DFT results

Task: estimate the r²SCAN result for Ba$_{3}$Hf$_{2}$O$_{7}$ [#139].
Answer: energy of a vacancy of O in a face 6.07 eV

Task: estimate the r2SCAN+U result for BaDy2NiO5 [Immm].
Answer: energy of a vacancy of O in a face 4.88 eV

Task: estimate the r²SCAN result for double perovskite Ba2ScNbO6 [Fm-3m].
Answer: energy of a vacancy of O in a face 5.81 eV

Q: What does r2SCAN+U give for wolframite-type MnMoO$_{4}$?
A: The energy of a vacancy of O in a face is 3.75 eV.

Q: What does r²SCAN give for CaSnTeO$_{6}$ [#149]?
A: The energy of a vacancy of O in a face is 2.54 eV.

Task: estimate the r2SCAN+U result for CuCoP2O7 [P1].
Answer: energy of a vacancy of O in a face 4.02 eV

Task: estimate the r2SCAN+U result for TiV2O4 [Fd-3m].
Answer: energy of a vacancy of O in a face 5.30 eV

Task: estimate the r2SCAN+U result for KFeMo2O8 [C2/c].
Answer: energy of a vacancy of O in a face 3.11 eV